Simulation summary

3C-SiC (F-43m) with S on 1.56% of the Si sites (7.6×10²⁰ cm⁻³), periodic array of neutral dopants, at the undoped r2SCAN lattice, site symmetry -43m, no spin-orbit coupling; r2SCAN (remark: not checked against measurements; another form is close in energy, and other methods may prefer it); change in VBM energy due to doping, with the host atom cores as reference -0.032 eV; unfolded weight at the valence band edge Ev 96 %; sulfur character of the valence band edge 0.2 %; CBM shift upon doping, with host-core alignment -0.102 eV; retained spectral weight at the conduction band minimum (CBM) 97 %; S character of the CBM 5.6 %
heavily calcium-doped InAs (F-43m, 1.1×10²¹ dopant atoms/cm³ on 6.25% of the indium sites), periodically arranged neutral impurities, cell dimensions from r2SCAN+rVV10 for the undoped crystal, no spin-orbit interaction; LAK on r2SCAN geometries (remark: not checked against measurements); change in VBM energy due to doping, with the host atom cores as reference 0.022 eV; unfolded weight at the valence band edge Ev 95 %; calcium character of the valence band edge 2.9 %; CBM shift upon doping, with host-core alignment 0.237 eV; retained spectral weight at the conduction band minimum (CBM) 88 %; Ca character of the CBM 0.4 %
GaSb (space group F-43m) doped with 5.5×10²⁰ cm⁻³ C occupying 3.12% of the Sb sublattice, periodically arranged neutral impurities, cell dimensions from r2SCAN+rVV10 for the undoped crystal, no spin-orbit interaction; LAK on r2SCAN geometries (remark: not checked against measurements); change in VBM energy due to doping, with the host atom cores as reference 0.014 eV; unfolded weight at the valence band edge Ev 96 %; carbon character of the valence band edge 1.1 %
4H-SiC:V (P63mc, [V] = 1.3×10²¹ cm⁻³, 2.78% of C sites), neutral periodic dopants at a hexagonal site (4 Si neighbours), undoped r2SCAN lattice, m site symmetry, no spin-orbit; TASK on r2SCAN geometries (remark: not checked against measurements; another form is close in energy, and other methods may prefer it); change in VBM energy due to doping, with the host atom cores as reference -0.129 eV; unfolded weight at the valence band edge Ev 82 %; vanadium character of the valence band edge 0.8 %; VBM spin splitting (minority − majority) 0.009 eV; CBM shift upon doping, with host-core alignment -0.081 eV; retained spectral weight at the conduction band minimum (CBM) 81 %
α-Ga2O3 (R-3c) with Ti on 6.25% of the Ga sites (2.6×10²¹ cm⁻³), periodic array of neutral dopants, at the undoped r2SCAN lattice, site symmetry 1, no spin-orbit coupling; HSE06 on r2SCAN geometries (remark: not checked against measurements; another form is close in energy, and other methods may prefer it); change in VBM energy due to doping, with the host atom cores as reference -0.045 eV; unfolded weight at the valence band edge Ev 95 %; titanium character of the valence band edge 0.3 %; VBM spin splitting (minority − majority) 0.008 eV; CBM shift upon doping, with host-core alignment 0.214 eV; retained spectral weight at the conduction band minimum (CBM) 95 %
2H-MoS2 (P63/mmc) with Te on 6.25% of the S sites (2.3×10²¹ cm⁻³), bulk layered crystal, periodic array of neutral dopants, at the undoped r2SCAN+rVV10 lattice, no spin-orbit coupling; r2SCAN on r2SCAN+rVV10 geometries (remark: not checked against measurements); change in VBM energy due to doping, with the host atom cores as reference 0.057 eV; unfolded weight at the valence band edge Ev 95 %; tellurium character of the valence band edge 1.2 %; CBM shift upon doping, with host-core alignment -0.054 eV; retained spectral weight at the conduction band minimum (CBM) 95 %; Te character of the CBM 4.5 %
α-Ga2O3 (R-3c) doped with In on 6.25% of the Ga sites (2.6×10²¹ cm⁻³), without spin-orbit coupling, periodic arrangement of neutral dopant atoms, undoped bulk r2SCAN cell dimensions; r2SCAN (remark: not checked against measurements); change in VBM energy due to doping, with the host atom cores as reference -0.009 eV; unfolded weight at the valence band edge Ev 97 %; indium character of the valence band edge 2.2 %; CBM shift upon doping, with host-core alignment 0.013 eV; retained spectral weight at the conduction band minimum (CBM) 99 %; In character of the CBM 5.8 %
oxygen-doped GaAlAs2 (P-4m2) with [O_As] = 1.4×10²¹ cm⁻³ (6.25% of that sublattice), ordered alloy, periodic array of neutral dopants, at the undoped r2SCAN lattice, site symmetry mm2, no spin-orbit coupling; TASK on r2SCAN geometries (remark: not checked against measurements; another form is close in energy, and other methods may prefer it); change in VBM energy due to doping, with the host atom cores as reference -0.157 eV; unfolded weight at the valence band edge Ev 79 %; oxygen character of the valence band edge 1.6 %; VBM spin splitting (minority − majority) 0.035 eV
AlSb (F-43m) with Ge on 3.12% of the Sb sites (5.4×10²⁰ cm⁻³), periodic array of neutral dopants, at the undoped r2SCAN+rVV10 lattice, no spin-orbit coupling; LAK on r2SCAN geometries (remark: not checked against measurements); change in VBM energy due to doping, with the host atom cores as reference 0.078 eV; unfolded weight at the valence band edge Ev 99 %; germanium character of the valence band edge 3.4 %; CBM shift upon doping, with host-core alignment 0.048 eV; retained spectral weight at the conduction band minimum (CBM) 100 %; Ge character of the CBM 0.6 %
InAlP2 (P-4m2) with Si on 12.5% of the In sites (1.4×10²¹ cm⁻³), ordered alloy, periodic array of neutral dopants, at the undoped r2SCAN lattice, no spin-orbit coupling; TASK on r2SCAN geometries (remark: not checked against measurements); change in VBM energy due to doping, with the host atom cores as reference -0.084 eV; unfolded weight at the valence band edge Ev 91 %; silicon character of the valence band edge 0.4 %; CBM shift upon doping, with host-core alignment -0.231 eV; retained spectral weight at the conduction band minimum (CBM) 90 %; Si character of the CBM 9.3 %
rutile GeO2 (P42/mnm) doped with Cl on 1.04% of the O sites (7.5×10²⁰ cm⁻³), without spin-orbit coupling, periodic arrangement of neutral dopant atoms, undoped bulk r2SCAN cell dimensions; r2SCAN (remark: not checked against measurements); change in VBM energy due to doping, with the host atom cores as reference -0.015 eV; unfolded weight at the valence band edge Ev 98 %; chlorine character of the valence band edge 0.7 %; CBM shift upon doping, with host-core alignment -0.022 eV; retained spectral weight at the conduction band minimum (CBM) 99 %; Cl character of the CBM 0.7 %
Si3Ge in the P-4m2 structure with 0.521% substitution of Si by P (dopant density 1.9×10²⁰ cm⁻³), ordered alloy, neutral dopant array, 4 Si nearest neighbours, unrelaxed cell (undoped r2SCAN lattice), site symmetry -42m, SOC off; TASK on r2SCAN geometries (remark: not checked against measurements; another form is close in energy, and other methods may prefer it); change in VBM energy due to doping, with the host atom cores as reference -0.011 eV; unfolded weight at the valence band edge Ev 98 %; phosphorus character of the valence band edge 0.2 %; CBM shift upon doping, with host-core alignment -0.025 eV; retained spectral weight at the conduction band minimum (CBM) 100 %; P character of the CBM 0.4 %
Hf-doped GaN (P63mc, 2.78% of Ga sites substituted, 1.2×10²¹ cm⁻³), without spin-orbit coupling, periodic arrangement of neutral dopant atoms, undoped bulk r2SCAN cell dimensions; TASK on r2SCAN geometries (remark: not checked against measurements); change in VBM energy due to doping, with the host atom cores as reference -0.077 eV; unfolded weight at the valence band edge Ev 92 %; hafnium character of the valence band edge 0.4 %; CBM shift upon doping, with host-core alignment -0.042 eV; retained spectral weight at the conduction band minimum (CBM) 99 %; Hf character of the CBM 0.6 %
rutile GeO2 (P42/mnm) with Sb on 6.25% of the Ge sites (2.2×10²¹ cm⁻³), periodic array of neutral dopants, at the undoped r2SCAN lattice, no spin-orbit coupling; HSE06 on r2SCAN geometries (remark: not checked against measurements); change in VBM energy due to doping, with the host atom cores as reference -0.106 eV; unfolded weight at the valence band edge Ev 99 %; antimony character of the valence band edge 0.0 %; CBM shift upon doping, with host-core alignment -0.366 eV; retained spectral weight at the conduction band minimum (CBM) 98 %; Sb character of the CBM 8.5 %
heavily doped Si (Fd-3m) with N substituting for 0.463% of the host atoms (2.3×10²⁰ cm⁻³), periodically repeated neutral impurity with 3m point symmetry, at the pure host's r2SCAN lattice constants, SOC not included; TASK on r2SCAN geometries (remark: not checked against measurements; another form is close in energy, and other methods may prefer it); change in VBM energy due to doping, with the host atom cores as reference -0.006 eV; unfolded weight at the valence band edge Ev 93 %; nitrogen character of the valence band edge 0.6 %; VBM spin splitting (minority − majority) -0.013 eV; CBM shift upon doping, with host-core alignment -0.002 eV; retained spectral weight at the conduction band minimum (CBM) 81 %
Ge-doped α-Ga2O3 (space group R-3c), 1.56% Ge on the Ga sublattice, 6.5×10²⁰ cm⁻³, without spin-orbit coupling, periodic arrangement of neutral dopant atoms, undoped bulk r2SCAN cell dimensions; TASK on r2SCAN geometries (remark: not checked against measurements); change in VBM energy due to doping, with the host atom cores as reference -0.019 eV; unfolded weight at the valence band edge Ev 98 %; germanium character of the valence band edge 0.0 %; CBM shift upon doping, with host-core alignment -0.090 eV; retained spectral weight at the conduction band minimum (CBM) 98 %; Ge character of the CBM 2.3 %
Si (Fd-3m) with Be on 0.781% of the Si sites (3.9×10²⁰ cm⁻³), periodic array of neutral dopants, at the undoped r2SCAN lattice, no spin-orbit coupling; TASK on r2SCAN geometries (remark: not checked against measurements); change in VBM energy due to doping, with the host atom cores as reference 0.160 eV; unfolded weight at the valence band edge Ev 87 %; beryllium character of the valence band edge 4.2 %; CBM shift upon doping, with host-core alignment 0.053 eV; retained spectral weight at the conduction band minimum (CBM) 99 %; Be character of the CBM 0.2 %
InGaZnO4 (R3m) with Br on 1.56% of the O sites (7.7×10²⁰ cm⁻³), crystal with Ga and Zn in separate layers, periodic array of neutral dopants, site beside 1 Ga and 3 Zn, at the undoped r2SCAN lattice, no spin-orbit coupling; r2SCAN (remark: not checked against measurements); change in VBM energy due to doping, with the host atom cores as reference -0.080 eV; unfolded weight at the valence band edge Ev 88 %; bromine character of the valence band edge 1.2 %; CBM shift upon doping, with host-core alignment -0.008 eV; retained spectral weight at the conduction band minimum (CBM) 98 %; Br character of the CBM 0.5 %
2H-MoS2 (P63/mmc) substitutionally doped with rhenium to 7.7×10²⁰ cm⁻³ (4.17% of the molybdenum sites), bulk layered host at its undoped r2SCAN+rVV10 lattice constants, regularly spaced neutral dopants, without spin-orbit effects; r2SCAN on r2SCAN+rVV10 geometries (remark: not checked against measurements); change in VBM energy due to doping, with the host atom cores as reference -0.036 eV; unfolded weight at the valence band edge Ev 99 %; rhenium character of the valence band edge 2.4 %; CBM shift upon doping, with host-core alignment -0.048 eV; retained spectral weight at the conduction band minimum (CBM) 86 %; Re character of the CBM 8.1 %
O_P-doped InAlP2 (P-4m2) at 1.56% site fraction, 3.4×10²⁰ O/cm³, neutral dopants arranged periodically in an ordered alloy, fixed undoped r2SCAN cell, without spin-orbit interaction; LAK on r2SCAN geometries (remark: not checked against measurements); change in VBM energy due to doping, with the host atom cores as reference -0.017 eV; unfolded weight at the valence band edge Ev 95 %; oxygen character of the valence band edge 0.2 %; VBM spin splitting (minority − majority) 0.004 eV; CBM shift upon doping, with host-core alignment 0.042 eV; retained spectral weight at the conduction band minimum (CBM) 95 %
Ga-doped AlN (P63mc, 2.78% of Al sites substituted, 1.3×10²¹ cm⁻³), without spin-orbit coupling, periodic arrangement of neutral dopant atoms, undoped bulk r2SCAN cell dimensions; r2SCAN (remark: not checked against measurements); change in VBM energy due to doping, with the host atom cores as reference 0.014 eV; unfolded weight at the valence band edge Ev 99 %; gallium character of the valence band edge 1.1 %; CBM shift upon doping, with host-core alignment -0.064 eV; retained spectral weight at the conduction band minimum (CBM) 99 %; Ga character of the CBM 3.5 %
AlSb (F-43m) with C on 1.56% of the Al sites (2.7×10²⁰ cm⁻³), periodic array of neutral dopants, at the undoped r2SCAN+rVV10 lattice, no spin-orbit coupling; r2SCAN (remark: not checked against measurements); change in VBM energy due to doping, with the host atom cores as reference 0.005 eV; unfolded weight at the valence band edge Ev 98 %; carbon character of the valence band edge 0.3 %; CBM shift upon doping, with host-core alignment -0.007 eV; retained spectral weight at the conduction band minimum (CBM) 89 %; C character of the CBM 2.8 %
diamond:Si (Fd-3m host, 3.12% Si occupancy of the C sites, 5.5×10²¹ dopants per cm³), without spin-orbit coupling, periodic arrangement of neutral dopant atoms, undoped bulk r2SCAN cell dimensions; r2SCAN (remark: not checked against measurements); change in VBM energy due to doping, with the host atom cores as reference 0.215 eV; unfolded weight at the valence band edge Ev 91 %; silicon character of the valence band edge 5.7 %; CBM shift upon doping, with host-core alignment -0.076 eV; retained spectral weight at the conduction band minimum (CBM) 95 %; Si character of the CBM 8.6 %
Si3Ge:Pb (P-4m2, [Pb] = 3.8×10²⁰ cm⁻³, 1.04% of Si sites), ordered (non-random) alloy, ordered array of neutral dopants, site adjacent to 2 Si and 2 Ge atoms, undoped-host r2SCAN cell, site point group C2v, SOC off; HSE06 on r2SCAN geometries (remark: not checked against measurements; another form is close in energy, and other methods may prefer it); change in VBM energy due to doping, with the host atom cores as reference 0.040 eV; unfolded weight at the valence band edge Ev 96 %; lead character of the valence band edge 3.0 %; CBM shift upon doping, with host-core alignment 0.002 eV; retained spectral weight at the conduction band minimum (CBM) 99 %; Pb character of the CBM 0.5 %
hexagonal GaN (P63mc) in which P substitutes for 1.39% of the N (dopant concentration 6.1×10²⁰ cm⁻³), without spin-orbit coupling, periodic arrangement of neutral dopant atoms, undoped bulk r2SCAN cell dimensions; r2SCAN (remark: not checked against measurements); change in VBM energy due to doping, with the host atom cores as reference 0.048 eV; unfolded weight at the valence band edge Ev 95 %; phosphorus character of the valence band edge 8.6 %; CBM shift upon doping, with host-core alignment 0.044 eV; retained spectral weight at the conduction band minimum (CBM) 98 %; P character of the CBM 0.5 %
hexagonal ZnO (P63mc) in which P substitutes for 1.39% of the Zn (dopant concentration 5.9×10²⁰ cm⁻³), periodically repeated neutral impurity with 3m point symmetry, at the pure host's r2SCAN lattice constants, SOC not included; TASK on r2SCAN geometries (remark: not checked against measurements); change in VBM energy due to doping, with the host atom cores as reference 0.022 eV; unfolded weight at the valence band edge Ev 87 %; phosphorus character of the valence band edge 0.0 %; CBM shift upon doping, with host-core alignment -0.154 eV; retained spectral weight at the conduction band minimum (CBM) 96 %; P character of the CBM 0.7 %
BP (space group F-43m) doped with 6.7×10²⁰ cm⁻³ C occupying 1.56% of the B sublattice, without spin-orbit coupling, periodic arrangement of neutral dopant atoms, undoped bulk r2SCAN cell dimensions; LAK on r2SCAN geometries (remark: not checked against measurements); change in VBM energy due to doping, with the host atom cores as reference -0.035 eV; unfolded weight at the valence band edge Ev 99 %; carbon character of the valence band edge 0.5 %; CBM shift upon doping, with host-core alignment -0.107 eV; retained spectral weight at the conduction band minimum (CBM) 79 %; C character of the CBM 3.7 %
Zn2SnO4 (P4122) with Si on 12.5% of the Sn sites (1.5×10²¹ cm⁻³), periodic array of neutral dopants, at the undoped r2SCAN lattice, no spin-orbit coupling; HSE06 on r2SCAN geometries (remark: not checked against measurements); change in VBM energy due to doping, with the host atom cores as reference 0.046 eV; unfolded weight at the valence band edge Ev 95 %; silicon character of the valence band edge 0.0 %; CBM shift upon doping, with host-core alignment 0.034 eV; retained spectral weight at the conduction band minimum (CBM) 99 %; Si character of the CBM 1.3 %
2H-WSe2 (P63/mmc) substitutionally doped with bromine to 5.0×10²⁰ cm⁻³ (1.56% of the selenium sites), bulk layered host at its undoped r2SCAN+rVV10 lattice constants, regularly spaced neutral dopants, without spin-orbit effects; r2SCAN on r2SCAN+rVV10 geometries (remark: not checked against measurements); change in VBM energy due to doping, with the host atom cores as reference -0.022 eV; unfolded weight at the valence band edge Ev 99 %; bromine character of the valence band edge 0.1 %; CBM shift upon doping, with host-core alignment -0.069 eV; retained spectral weight at the conduction band minimum (CBM) 92 %; Br character of the CBM 2.4 %
tetragonal SnO2 (P42/mnm) doped with 5.7×10²⁰ cm⁻³ Se (1.04% of the O sites), supercell with periodic neutral dopants, lattice constants from r2SCAN for the undoped host, m site, no spin-orbit; LAK on r2SCAN geometries (remark: not checked against measurements; another form is close in energy, and other methods may prefer it); change in VBM energy due to doping, with the host atom cores as reference -0.039 eV; unfolded weight at the valence band edge Ev 91 %; selenium character of the valence band edge 0.8 %; CBM shift upon doping, with host-core alignment 0.060 eV; retained spectral weight at the conduction band minimum (CBM) 98 %; Se character of the CBM 0.9 %
2H-MoSe2 (P63/mmc) with O on 6.25% of the Se sites (2.0×10²¹ cm⁻³), bulk layered crystal, periodic array of neutral dopants, at the undoped r2SCAN+rVV10 lattice, no spin-orbit coupling; r2SCAN on r2SCAN+rVV10 geometries (remark: not checked against measurements); change in VBM energy due to doping, with the host atom cores as reference 0.167 eV; unfolded weight at the valence band edge Ev 82 %; oxygen character of the valence band edge 8.4 %; CBM shift upon doping, with host-core alignment 0.113 eV; retained spectral weight at the conduction band minimum (CBM) 85 %; O character of the CBM 1.2 %
substitutionally Zr-doped Zn2SnO4 (P4122) (12.5% of Sn sites, 1.5×10²¹ cm⁻³), without spin-orbit coupling, periodic arrangement of neutral dopant atoms, undoped bulk r2SCAN cell dimensions; HSE06 on r2SCAN geometries (remark: not checked against measurements); change in VBM energy due to doping, with the host atom cores as reference -0.006 eV; unfolded weight at the valence band edge Ev 99 %; zirconium character of the valence band edge 0.1 %; CBM shift upon doping, with host-core alignment 0.170 eV; retained spectral weight at the conduction band minimum (CBM) 94 %; Zr character of the CBM 0.7 %